DFT results

According to r²SCAN, a neutral Ta interstitial in VTaO4 (P2/c) (24-atom cell, from the pure elements) (remark: doubtful) has an E_form of 1.01 eV.
At the GGA-PBEsol level, AgScSrSSe2 (Cmcm, #63) shows an electron effective mass of 0.69 m_e.
At the GGA-PBEsol level, Sb incorporated on the Se sublattice (SbSe) (next to 1 Mg and 3 Zn) in ordered Mg0.5Zn0.5Se (P3m1, #156) (1-in-18 replacement) (remark: doubtful: the moment doesn't fit the electron count, so bands are partly filled on this k-mesh) shows a M_tot per cell of 0.745 μB and a largest local magnetic moment (spin contribution) of 0.144 μB.
According to LAK, Si incorporated on the P sublattice (SiP) (next to 3 Al and 1 In) in Al5InP6 (C222, #21) (1-in-12 replacement) (remark: doubtful: it includes the strain energy of another functional's geometry) has an energy of substitution of 2.76 eV.
According to GGA-PBEsol, MoVTi4 (Amm2, #38) has a V/N of 15.5 Å³/atom.
At the r²SCAN level, Te incorporated on the Ta sublattice (Te_Ta) in trirutile VTa2O6 (with 12.5% tellurium) (remark: not the ground state) shows a M_tot per cell of 11 μB and a largest local magnetic moment (spin contribution) of 2.132 μB.
According to DFT-LDA, ordered Sn0.25Si0.75(0 1 0) (Imm2, #44) (slab thickness 19.8 Å, H-passivated) has an ionisation energy of 4.36 eV.
In experiments on Cu0.6Au0.4 (alloy), the mean surface energy is 0.93 J/m² (1123 K). At the HSE12 level, Cu3Au2(0001) (R-3m, #166) (thickness t = 14.3 Å) (remark: doubtful: it includes the strain energy of another functional's geometry) shows a γ_surf of 1.18 J m-2.
According to PET-OMAD-S (machine-learned potential), a neutral Nb vacancy (site 3 of 5) in Nb14ZnSn (P4/mmm) (32-atom cell, from the pure elements) has an E_form of 1.73 eV.
At the GGA-PBEsol level, C incorporated on the As sublattice (CAs) in Cu3Fr3As2 (R-3m, #166) (1-in-8 replacement) shows an energy of substitution of 3.50 eV.
According to MS-B86bl, Pd3SbO8 (R-3m, #166) has a DOS near EF (about ±0.4 eV) of 0.437 states/eV per atom.
At the BEEF-vdW level, GaHfS (P4/nmm, #129) shows a DOS near EF (about ±0.4 eV) of 0.371 states/eV per atom.
According to OFR2, B substituting for N (next to 1 Hf and 5 Ti) in HfTi3N4 (I4/mmm) (1 in 16) (remark: doubtful: it includes the strain energy of another functional's geometry) has an energy of substitution of 2.47 eV.
At the HSE level, Al4NiPtRu2(1 1 0) (P4mm, #99) (thickness t = 10.6 Å) shows a WF of 4.90 eV.
According to GGA-PBEsol, MoTi4N4(1 0 0) (I4/m, #87) (thickness t = 13.2 Å) has a γ_surf of 2.51 J m-2.
At the LAK level, the (10-10) surface of KRhSe2 (P-3m1) (6.6 Å film) shows a conduction band minimum below the vacuum level of 4.03 eV.
At the r2SCAN+rVV10 level, PtSn2Se6 (P-31m, #162) shows an a-axis lattice constant of 6.539 Å and a c lattice constant of 6.132 Å.
At the HSE level, Rh incorporated on the Si sublattice (RhSi) in trinickel silicide (Pm-3m, #221) (1-in-8 replacement) shows a DOS near EF (about ±0.4 eV) of 0.537 states/eV per atom.
According to HSE, the (110) surface of Ta2WMn (Fm-3m) (4.4 Å film) (remark: doubtful: it includes the strain energy of another functional's geometry) has a γ_surf of 3.15 J m-2.
At the r²SCAN level, Zn2Au2MgSr(11-20) (P-3m1, #164) (thickness t = 6.7 Å) shows a mean nearest-neighbour distance of 2.725 Å, a height difference between the highest and lowest nuclei in the film of 4.553 Å and a shortest interatomic distance of 2.523 Å.
According to HISS, an ultrathin sheet of Ta7Se12 (C2/m, #12) (number of layers: 1) has a calculated band gap of 0.00 eV.
At the r2SCAN+rVV10 level, Mn incorporated on the Ag sublattice (MnAg) (site 1 of 2) in Ag2BeSiSe4 (I-4, #82) (with 6.25% manganese) (remark: doubtful: the moment doesn't fit the electron count, so bands are partly filled on this k-mesh) shows a M_tot per cell of 4.25 μB and a largest local magnetic moment (spin contribution) of 4.058 μB.
According to GGA-PBEsol, BiYO3(0001) (R-3, #148) (thickness t = 19.7 Å) has a conduction band minimum below the vacuum level of 3.85 eV.
At the rev-vdW-DF2 level, Ga incorporated on the Al sublattice (GaAl) (next to 3 Al, 8 Ru and 3 Ti) in Al3PtRu4Ti2 (Cm, #8) (1-in-9 replacement) shows a DOS near EF (about ±0.4 eV) of 0.367 states/eV per atom.